* AgBrCl, neutral Ag vacancy in a sheet, 36-atom cell: optB88-vdW average DOS within approximately ±0.4 eV of the Fermi level 0.763 states/eV per atom
* Al₉CuNi₂Pt₃ (space group P3m1), Ga substituting for Pt (Ga_Pt) (site 1 of 3), substituted fraction x = 1/9: DFT (PBEsol) energy of substitution 2.72 eV
* Ga₃FeMg₂ (space group P6₃/mmc): DFT (PBEsol) formation energy from the elements -0.15 eV atom⁻¹
* Ga₂Co₄Ca₃ (space group C2/m), (010) slab, film thickness 8.2 Å: hybrid DFT (HSE06) (remark: doubtful: it includes the strain energy of another functional's geometry) specific surface energy 1.09 J m⁻²
* Mn3Al9Si (space group P63/mmc): DFT (r2SCAN) formation energy from the elements -0.25 eV atom⁻¹
* Al₄Ga₃InAs₈ (space group Cm), Se substituting for As (Se_As) (site 5 of 8), substituted fraction x = 1/24: hybrid DFT (HSE06) calculated HOMO-LUMO gap 0.000 eV
* AuFrSe (space group Cmcm), (100) slab, film thickness 3.6 Å: hybrid DFT (HSE06) IP 4.24 eV
* Al₂AgSrSi (space group Imm2), (100) slab, film thickness 4.2 Å: HISS+SOC calculated band-gap energy 0.00 eV
* La2Al2SiGeO10 (space group C2): RS-DDH calculated band-gap energy 6.87 eV
* Mg₁₅NaC₂₄ (space group Cm): hybrid DFT (HSE06) (remark: doubtful: the cells may be in different spin or electronic states, so their differences needn't come from the stated change) calculated maximum bandgap in the neighbourhood of the Fermi energy 2.042 eV
* CdBa₂Se₂F₂ (space group P-4m2), O substituting for F (O_F) (site 1 of 2), substituted fraction x = 1/8: DFT (r2SCAN) energy of substitution 3.61 eV
* Ir₃Nb (space group Pm-3m), Ru substituting for Nb (Ru_Nb), substituted fraction x = 1/8: DFT (PBEsol) average DOS within approximately ±0.4 eV of the Fermi level 0.570 states/eV per atom
* VTaNbC3 (space group I4mm), (110) surface, 4.4 Å film: DFT (PBEsol) specific surface energy 1.83 J m⁻²
* PdPtSrO₆ (space group P312): r²SCAN+rVV10 formation energy from the elements -1.07 eV atom⁻¹
* Ga4BAs5 (space group I-4), Ge substituting for As (next to 4 Ga), 1 in 15: PET-OMAD-S (machine-learned potential) energy of substitution 0.97 eV
* Fe₂Ca₂Ge₂N (space group C2/m), (010) slab, film thickness 9.8 Å: DFT (r2SCAN) work function Φ 3.80 eV
* RuTaTi₄ (space group C2/m), (010) slab, film thickness 8.9 Å: hybrid DFT (HSE06) (remark: doubtful: it includes the strain energy of another functional's geometry) specific surface energy 2.27 J m⁻²
* Ba₂Pd₄SbBi₃ (space group C222), Si substituting for Bi (Si_Bi) (4-fold site), substituted fraction x = 1/9: DFT (r2SCAN) cell parameter a 6.872 Å, b-axis length 6.899 Å, c 10.78 Å, average nearest-neighbor distance at the 4-coordinate dopant site 2.412 Å, ΔV/V (per-atom volumes) -2.001 %
* NiY₂Ge, (010) film, ~8 Å thick, indexed on the ordered crystal's axes, outermost Ni replaced by Pt: optB88-vdW work function Φ 3.25 eV
* Au₅Ba₂As₃ (space group P-4m2), neutral Kr interstitial (Krᵢ), 30-site supercell: DFT (PBEsol) (remark: doubtful: it relaxed to a cell whose proportions differ from the given one's by over 8%) average DOS within approximately ±0.4 eV of the Fermi level 0.325 states/eV per atom
* ZrWO4 (space group I41/amd), (110) surface, 7.0 Å film: hybrid DFT (HSE06) calculated band-gap energy 0.00 eV
* InPdBa (space group P-62m): DFT (r2SCAN) atomic volume 27.3 Å³ per atom
* Li2MnZrSe4 (space group P2/m), neutral Zr-on-Li antisite (site 1 of 2), 32-atom cell, from the pure elements: hybrid DFT (HSE06) (remark: not the ground state; doubtful: it includes the strain energy of another functional's geometry) defect formation energy 0.50 eV
* AlKC₂O₆ (space group R-3): DFT (PBEsol) Hill-averaged shear modulus GH 37.44 GPa, E_VRH 94.19 GPa, single-crystal elastic constant C11 195.0 GPa, single-crystal elastic constant C12 36.79 GPa
* YInV2O8 (space group I-4m2), (100) surface, 10.5 Å film: hybrid DFT (HSE06) calculated minimum direct band gap 4.259 eV
* Ir₂B₃ (space group P6₃/mmc), (10-10) slab, film thickness 8.0 Å: hybrid DFT (HSE06) (remark: doubtful: it includes the strain energy of another functional's geometry) specific surface energy 1.78 J m⁻²
* Ca5ZnIn4 (space group P4/mmm), (110) surface, 10.7 Å film: DFT (r2SCAN) (remark: doubtful: the cells may differ in a second way, such as a distortion that only some of them made, so their differences needn't come from the stated change) average nearest-neighbour interatomic distance 3.219 Å, extent of the slab's atomic coordinates along the surface normal 8.804 Å
* beta-MoGe2 (space group I4/mmm), Sb substituting for Ge, 1 in 18: DFT (LDA) average DOS within approximately ±0.4 eV of the Fermi level 0.275 states/eV per atom
* V2SiO5 (space group I41/amd), Cd substituting for V, 1 in 8: TASK net μ_spin per cell 13 Bohr magnetons, maximum spin magnetic moment on a single atom 2.109 Bohr magnetons
* SiGe (space group Fmmm), (010) slab, hydrogen-terminated film, 14.3 Å thick: DFT (r2SCAN) electron affinity (EA) 3.77 eV
* Al₃GaN₃P (space group Cm), Sn substituting for Ga (Sn_Ga), substituted fraction x = 1/4: mBEEF calculated maximum bandgap in the neighbourhood of the Fermi energy 0.308 eV, calculated HOMO-LUMO gap 0.000 eV
* AlCuDy (space group P-62m), (10-10) slab, film thickness 6.0 Å: DFT (PBEsol) (remark: doubtful) average nearest-neighbour interatomic distance 2.636 Å, extent of the slab's atomic coordinates along the surface normal 4.862 Å, minimum atomic pair distance r_min 2.531 Å